DFT results

crystal	space group	functional	result
Hg1 In1 P1 Se1	R3m, no. 160	r2SCAN+rVV10	EFG tensor eigenvalue Vzz for Hg -23.3 ×10²¹ V/m²; Hg-site field-gradient asymmetry parameter 0.00; modulus of the mercury nuclear quadrupole coupling e²Qq/h 218 MHz; Hg NQR frequency ν_NQR (highest line) 109 MHz
Ga3 Ir1 La3	C2/m, no. 12	r2SCAN	EFG tensor eigenvalue Vzz for Ir 22.3 ×10²¹ V/m²; Ir-site field-gradient asymmetry parameter 0.41; modulus of the iridium nuclear quadrupole coupling e²Qq/h 440 MHz; Ir NQR frequency ν_NQR (highest line) 226 MHz
Ag2HgGeSe4	I-42m	r2SCAN+rVV10	EFG tensor eigenvalue Vzz for Ge -0.25 ×10²¹ V/m²; modulus of the germanium nuclear quadrupole coupling e²Qq/h 1.18 MHz; Ge NQR frequency ν_NQR (highest line) 0.197 MHz
As2 Au1 Sm1	Pnma, no. 62	r2SCAN	EFG tensor eigenvalue Vzz for Au 12.0 ×10²¹ V/m²; Au-site field-gradient asymmetry parameter 0.08; modulus of the gold nuclear quadrupole coupling e²Qq/h 159 MHz; Au NQR frequency ν_NQR (highest line) 79.4 MHz
Ge2 La1 Pt1 Ru1	P4/nmm, no. 129	r2SCAN	EFG tensor eigenvalue Vzz for La -0.55 ×10²¹ V/m²; modulus of the lanthanum nuclear quadrupole coupling e²Qq/h 2.71 MHz; La NQR frequency ν_NQR (highest line) 0.582 MHz
Ag1 Au1 S4 V2	P-3m1, no. 164	r2SCAN	EFG tensor eigenvalue Vzz for Au -39.3 ×10²¹ V/m²; Au-site field-gradient asymmetry parameter 0.01; modulus of the gold nuclear quadrupole coupling e²Qq/h 520 MHz; Au NQR frequency ν_NQR (highest line) 260 MHz
LaYNiPt	Amm2	r2SCAN	EFG tensor eigenvalue Vzz for Pt -24.3 ×10²¹ V/m²; Pt-site field-gradient asymmetry parameter 0.19
Ag3 Cl8 Ir1	C222, no. 21	r2SCAN+rVV10	EFG tensor eigenvalue Vzz for Ir -6.47 ×10²¹ V/m²; Ir-site field-gradient asymmetry parameter 0.02; modulus of the iridium nuclear quadrupole coupling e²Qq/h 128 MHz; Ir NQR frequency ν_NQR (highest line) 63.8 MHz
Ag14 Au1 Bi1	Amm2, no. 38	r2SCAN	EFG tensor eigenvalue Vzz for Au -6.91 ×10²¹ V/m²; Au-site field-gradient asymmetry parameter 0.24; modulus of the gold nuclear quadrupole coupling e²Qq/h 91.4 MHz; Au NQR frequency ν_NQR (highest line) 46.2 MHz
C1 Fe1 Pt1 Y2	P4/mmm, no. 123	r2SCAN	EFG tensor eigenvalue Vzz for Pt 12.2 ×10²¹ V/m²; Pt-site field-gradient asymmetry parameter 0.00
Nb1 Pt2 V1	P4/mmm, no. 123	r2SCAN	EFG tensor eigenvalue Vzz for Pt -9.22 ×10²¹ V/m²; Pt-site field-gradient asymmetry parameter 0.04
SrPtAuBi2	P21/m	r2SCAN+rVV10	EFG tensor eigenvalue Vzz for Pt 14.4 ×10²¹ V/m²; Pt-site field-gradient asymmetry parameter 0.97
Ti2Ir2Sn	P4/mbm	r2SCAN	EFG tensor eigenvalue Vzz for Ir -10.8 ×10²¹ V/m²; Ir-site field-gradient asymmetry parameter 0.65
In1 Pd3 Pt1	P-1, no. 2	r2SCAN	EFG tensor eigenvalue Vzz for Pt -4.02 ×10²¹ V/m²; Pt-site field-gradient asymmetry parameter 0.82
Pt2 Zn1	I4/mmm, no. 139	r2SCAN	EFG tensor eigenvalue Vzz for Pt 6.57 ×10²¹ V/m²; Pt-site field-gradient asymmetry parameter 0.00
Hg2TcF6	P-1	r2SCAN	EFG tensor eigenvalue Vzz for Hg -30.8 ×10²¹ V/m²; Hg-site field-gradient asymmetry parameter 0.44; modulus of the mercury nuclear quadrupole coupling e²Qq/h 288 MHz; Hg NQR frequency ν_NQR (highest line) 149 MHz
BaPt4Zn9	I4/mcm	r2SCAN	EFG tensor eigenvalue Vzz for Pt -8.49 ×10²¹ V/m²; Pt-site field-gradient asymmetry parameter 0.77
La1 P1 Y2	R-3m, no. 166	r2SCAN+rVV10	EFG tensor eigenvalue Vzz for La -15.9 ×10²¹ V/m²; La-site field-gradient asymmetry parameter 0.00; modulus of the lanthanum nuclear quadrupole coupling e²Qq/h 79.2 MHz; La NQR frequency ν_NQR (highest line) 17.0 MHz; EFG tensor eigenvalue Vzz for Y -1.58 ×10²¹ V/m²; Y-site field-gradient asymmetry parameter 0.00
B4 Pt4 Sr1	I4/m, no. 87	r2SCAN	EFG tensor eigenvalue Vzz for Pt -12.8 ×10²¹ V/m²; Pt-site field-gradient asymmetry parameter 0.13
Hg1 I2 Pb1	R3m, no. 160	r2SCAN+rVV10	EFG tensor eigenvalue Vzz for Pb 1.04 ×10²¹ V/m²; EFG tensor eigenvalue Vzz for Hg -1.79 ×10²¹ V/m²; Hg-site field-gradient asymmetry parameter 0.00; modulus of the mercury nuclear quadrupole coupling e²Qq/h 16.7 MHz; Hg NQR frequency ν_NQR (highest line) 8.37 MHz
C14H20ClIrN2S	P-1, no. 2	r2SCAN+rVV10	EFG tensor eigenvalue Vzz for Ir 35.0 ×10²¹ V/m²; Ir-site field-gradient asymmetry parameter 0.65; modulus of the iridium nuclear quadrupole coupling e²Qq/h 690 MHz; Ir NQR frequency ν_NQR (highest line) 369 MHz
Ir1 Mn8 Mo3	P3m1, no. 156	r2SCAN	EFG tensor eigenvalue Vzz for Ir -3.24 ×10²¹ V/m²; Ir-site field-gradient asymmetry parameter 0.97; modulus of the iridium nuclear quadrupole coupling e²Qq/h 63.9 MHz; Ir NQR frequency ν_NQR (highest line) 36.6 MHz
Au1 Pa1 Rb1 Te3	Cmcm, no. 63	r2SCAN+rVV10	EFG tensor eigenvalue Vzz for Au -4.96 ×10²¹ V/m²; Au-site field-gradient asymmetry parameter 0.05
Ir1 La1 O6 Sr1	P-31c, no. 163	r2SCAN	EFG tensor eigenvalue Vzz for Ir 8.61 ×10²¹ V/m²; Ir-site field-gradient asymmetry parameter 0.00; modulus of the iridium nuclear quadrupole coupling e²Qq/h 170 MHz; Ir NQR frequency ν_NQR (highest line) 85.0 MHz